First-principles data

Formula & Symmetry & Functional & Density [g cm⁻³] & Decomposition energy (negative if stable) [meV atom⁻¹] & E$_{coh}$ per atom [eV atom⁻¹] & DOS at the Fermi level [per eV per atom] \\
\hline
Ba$_2$Sn$_{17}$ & No. 227 & r²SCAN & 5.15 & 76 & 3.28 & 0.61 \\